First-principles data

crystal	symmetry	case	theory	remark	electron affinity χ [eV]
(100) tetragonal ScTiTaO$_6$ surface	P4$_2$nm, No. 102	t$_{film}$ = 4.7 Å	LDA+U	-	4.45
(0001) trigonal YF$_3$ surface	P$\bar{3}$c1, No. 165	t$_{film}$ = 6.9 Å	DFT-HSE06	-	1.21
(11$\bar{2}$0) hexagonal CsSnSb surface	P6$_3$mc, No. 186	t$_{film}$ = 9.0 Å	SCAN+rVV10	-	2.79
monoclinic MnSnS$_4$	P2/m, No. 10	freestanding sheet, 2-layer-thick film	DFT-HSE06	doubtful	5.86